First-principles data

compound  space group  case  method  remark  result
Y₃RuIn₃Ge₂  P6̄2m  (101̄0) slab, 18.8 Å thick layer  PET-OMAD-S (machine-learned potential)  -  surface energy 1.1 J/m2
Ba₃In₃Ga₂  P6₃/mmc  neutral In antisite on the Ga site, 32 atoms per supercell  HISS  -  density of states within about 0.4 eV of the Fermi level 0.391 states/eV per atom
Sr₂PrSbO₆  P2₁/c  neutral vacancy on the Pr sublattice, 40 atoms per supercell  hybrid DFT (HSE06)  doubtful  computed widest gap near the Fermi level 2.994 eV
Nb₄SnC₂P  P6̄m2  -  SevenNet-l3i5 (machine-learned potential)  -  shear modulus (Hill average) 60.20 GPa; Young's modulus (Hill average) 161.6 GPa; elastic constant C11 245.1 GPa; elastic constant C12 114.5 GPa; elastic constant C13 138.8 GPa; elastic constant C33 261.9 GPa